DFT results

| Compound | Symmetry | Functional | Remark | Formation energy [eV per atom] | experiment |
|---|---|---|---|---|---|
| H2Al2TeSeO10 | C2 | SCAN+rVV10 | - | -1.7 | - |
| tetragonal strontium zirconium oxide | - | MS-B86bl | - | -3.2 | SrZrO3 (Pnma): formation enthalpy = -1767.3 kJ/mol (298 K) |
| Mg2La3Ag | P4/mmm | SG4 | - | -0.1 | - |
| lithium orthothiophosphate | I$\bar{4}$2m, tetragonal | RPA@r2SCAN | doubtful: it includes the strain energy of another functional's geometry | -1.2 | - |